Computed values

formula & symmetry & case & method & remark & result \\
\hline
Pb3S2Se & #63 & - & GGA-PBEsol & - & ΔEf -0.5 eV atom⁻¹ \\
CuGeSbTe & #160 & - & HSE12s & - & average DOS within approximately ±0.2 eV of the Fermi level 0.092 states/eV per atom \\
ordered SnS1.5Se0.5 & #2 & +0.8% biaxial strain in the (100) plane & HSE06+D3(BJ) & - & volume 23 Å³ per atom \\
Ag2HgZrS2TeSe & #1 & - & r²SCAN & without LO-TO splitting & highest-frequency Γ mode without LO–TO splitting 355 cm-1 \\
Rb2NaTeH & #123 & - & GGA-PBEsol & - & hole conductivity effective mass (directional harmonic mean) 0.621 m_0; VRH shear modulus G 10.38 GPa; Hill-averaged Young's modulus 25.93 GPa; c11 38.32 GPa; c12 0.11 GPa \\
GaAl2B2As5 & #160 & - & GGA-PBEsol & without LO-TO splitting & highest-frequency Γ mode without LO–TO splitting 652 cm-1 \\
Ba2CuO3 & Immm & +1% uniaxial strain along [001] & PET-MAD-S 1.6 (machine-learned potential) & - & strain energy Es 0.590 meV atom⁻¹; uniaxial normal stress (compression negative) 1.098 GPa \\
TiZn2Ge & #123 & - & r²SCAN+SOC & - & volume 15 Å³ per atom \\
BaRuIrGe2 & #22 & - & GGA-PBEsol & - & cell length a 6.030 Å; length of lattice vector b 6.033 Å; lattice constant c 11.07 Å; density ρ 9.494 g/cm^3; mean distance to the closest neighbouring atom 2.632 Å; mean bond length at the Ba site for 22-fold coordination 3.645 Å \\
TlGeGaF6 & P3 & on the lattice of TlSnGaF6 & DSH & - & calculated smallest direct gap 7.773 eV \\
K3NbO4 & #44 & on the lattice of Tl3NbO4 & r²SCAN & without LO-TO splitting & highest-frequency Γ mode without LO–TO splitting 860 cm-1 \\
CGe3Si8 & P3m1 & - & PET-OMAD-S (machine-learned potential) & - & volume 19 Å³ per atom \\
Ta4P4TeSe3 & #5 & - & vdW-DF-C09 & doubtful: it includes the strain energy of another functional's geometry & ΔEf -0.7 eV atom⁻¹ \\
CsLiTeBr5Cl & P1 & - & PET-OMAD-S (machine-learned potential) & - & volume 37 Å³ per atom \\
ZrTiNbN3 & #156 & - & HSE & - & c33 481.9 GPa; c44 212.5 GPa; ν_VRH 0.265; speed of sound (longitudinal, polycrystalline) 8.584 km/s; polycrystalline transverse sound velocity 4.857 km/s; Debye temperature (elastic) 733.2 K \\
CaLa2ZrO6 & #146 & - & mBEEF & doubtful & average electron effective mass 5.71 m_0 \\